First-principles data

DD-RSH-CAM predicts that Se replacing Cl (Se_Cl) (site 1 of 6) in KTcCl3 (Cc, no. 9) (1 out of 24) (remark: doubtful) has a computed maximum gap around the Fermi energy of 3.434 eV.

PBEsol predicts that Be2HgZnS4 (Cm, no. 8) has a S-wave velocity of the polycrystalline material of 2.717 km/s and a Debye characteristic temperature from elastic data of 345.5 K.

r2SCAN predicts that LaAu2AgAl2 (P-3m1, no. 164) has a near-Fermi-level density of states (DOS, window half-width ≈ 0.2 eV) of 0.465 states/eV per atom.

PBEsol gives the Rb3HCl2(11-20) surface (P-3m1, no. 164) (9.0 Å slab) a computed band-gap energy of 2.76 eV.

r2SCAN predicts that a neutral Y interstitial in RbLi2YCl6 (R-3) (40-atom cell, from the pure elements) (remark: doubtful: it includes the strain energy of another functional's geometry) has a defect formation energy of 2.28 eV.

r2SCAN predicts that Sn replacing Al (Sn_Al) (next to 4 As) in Ga5Al2As6Sb (R3m, no. 160) (1 out of 6) has an a of 4.095 Å, a cell length c of 69.73 Å, an average distance from the dopant site to its 4 nearest neighbors of 2.656 Å and a lattice volume change on a per-atom basis of 1.828 %.

r2SCAN predicts that TiAg3Zn12 (P4/mmm, no. 123) has a near-Fermi-level density of states (DOS, window half-width ≈ 0.4 eV) of 0.288 states/eV per atom.

HSEsol predicts that a sheet of MgSnSi2O6 (R3) (2 layers) (remark: doubtful) has a CBM depth below vacuum of 0.62 eV.

rVV10 predicts that VSn2Se6 (R-3) (remark: not the ground state; doubtful) has a compression modulus of 41 GPa.

r2SCAN gives Fe2Ni7 (P-31m, no. 162) a net magnetic moment μ of 1.19 μB/atom.

optB88-vdW predicts that Zr3Ti4NiSi8 (Pm, no. 6) has a near-Fermi-level density of states (DOS, window half-width ≈ 0.4 eV) of 0.498 states/eV per atom.

PBEsol gives a (101) film of Ir3Si (≈11 Å thick, Ir → Rh substitution at the outermost Ir sites) a near-Fermi-level density of states (DOS, window half-width ≈ 0.2 eV) of 0.780 states/eV per atom.

LDA gives C substituting for Se in chalcopyrite CuAlSe2 (I-42d) (3.12% C) (remark: doubtful) a total spin moment ms of the cell of 0.000 Bohr magnetons.

PBEsol gives ZrCoSi (P2_1/m, no. 11) (remark: without LO-TO splitting) a highest Γ-point phonon frequency of 428 cm⁻¹.

mBEEF gives In substituting for V in CV2 (P-3m1) (1 in 18) a near-Fermi-level density of states (DOS, window half-width ≈ 0.4 eV) of 0.537 states/eV per atom.

r2SCAN+D4 predicts that the (101) surface of Ca3Al2O6 (I4/mmm) (3.6 Å film) has an ionization potential of 5.73 eV.

LDA gives a sheet of TeSe2 (C2, no. 5) (number of layers: 5) a CBM depth below vacuum of 4.29 eV.

r2SCAN predicts that the yttrium nickel borocarbide(100) surface (I4/mmm, no. 139) (5.3 Å slab) has a work function φ of 4.04 eV.

HSE06 predicts that the Heusler ZrNi2Sn(110) surface (8.8 Å slab) has a work function φ of 4.05 eV.

PBEsol gives the (001) surface of In2ZrCl6 (C2/m) (11.5 Å film) a mean nearest-neighbour (NN) spacing of 2.591 Å, a film thickness measured between the outermost atomic centers of 8.681 Å and a minimum nearest-neighbour distance of 2.447 Å.

PBEsol+SOC predicts that Ta replacing Se (Ta_Se) (site 1 of 2) in 3R-gallium monoselenide (12.5% Ta doping) (remark: doubtful: the moment doesn't fit the electron count, so bands are partly filled on this k-mesh) has a total spin moment ms of the cell of 0.562 Bohr magnetons, a largest atomic spin magnetic moment of 0.371 Bohr magnetons and a largest orbital moment magnitude on any atom of 0.210 Bohr magnetons.

r2SCAN+SOC gives YHfPt6 (P4/mmm, no. 123) a near-Fermi-level density of states (DOS, window half-width ≈ 0.4 eV) of 0.492 states/eV per atom.

SevenNet-l3i5 (machine-learned potential) predicts that CsK2CdF5 (Immm, no. 71) has an average volume per atom of 20.6 Å³/atom.

r2SCAN+D3(BJ)-ATM+SOC gives La2Pd3CuAl4 (P-4m2, no. 115) a near-Fermi-level density of states (DOS, window half-width ≈ 0.4 eV) of 0.681 states/eV per atom.